Task: estimate the HSE06 result for Cr on Si's site in diamond cubic Si (Fd-3m) (charge -1, spin 3/2, about C3v symmetry).
Answer: integrated spin density summed over all Cr sites 3.58 electrons and integrated spin density summed over all Si sites -0.58 electrons

Task: estimate the DD-PBE0 on HSE06 geometries result for Cr_Si in beta-Si₃N₄ (P6₃/m, No. 176) (-1 charge state, S = 3/2, symmetry close to Cs).
Answer: integrated spin density summed over all Cr sites 2.72 electrons, integrated spin density summed over all N sites 0.19 electrons and integrated spin density summed over all Si sites 0.10 electrons

Q: What does r²SCAN on HSE06 geometries give for Cr on Si's site in α-quartz SiO2 (P3221) (charge 0, spin 1, about C2 symmetry)?
A: The integrated spin density summed over all Cr sites is 1.78 electrons, the integrated spin density summed over all O sites is 0.20 electrons and the integrated spin density summed over all Si sites is 0.02 electrons.

Task: estimate the r²SCAN on HSE06 geometries result for Cr_Ga in InGaZnO₄ (P2/m, No. 10) (spin-1/2 centre with charge +2 and pseudo-Cs symmetry, Ga/Zn row-ordered structure).
Answer: integrated spin density summed over all Cr sites 1.00 electrons, integrated spin density summed over all Ga sites 0.00 electrons, integrated spin density summed over all In sites 0.01 electrons, integrated spin density summed over all O sites -0.01 electrons and integrated spin density summed over all Zn sites 0.00 electrons

Task: estimate the HSE06 result for Cr_In in bixbyite In₂O₃ (q = +1, S = 1, 6-coordinate In site, mean In–O distance 2.19 Å, near-C2 symmetry).
Answer: integrated spin density summed over all Cr sites 2.07 electrons, integrated spin density summed over all In sites 0.03 electrons and integrated spin density summed over all O sites -0.10 electrons

Task: estimate the PBEsol on HSE06 geometries result for Cr_Ga in monoclinic Ga₂O₃ (charge +1, spin 1, on the Ga site with 6 O at a mean 2.00 Å, about Cs symmetry).
Answer: integrated spin density summed over all Cr sites 1.94 electrons, integrated spin density summed over all Ga sites 0.05 electrons and integrated spin density summed over all O sites 0.01 electrons

Task: estimate the DD-PBE0 on HSE06 geometries result for Cr_Hf in m-HfO₂ (defect charge -1, electron spin 3/2, point symmetry ~C1).
Answer: integrated spin density summed over all Cr sites 2.88 electrons, integrated spin density summed over all Hf sites 0.02 electrons and integrated spin density summed over all O sites 0.10 electrons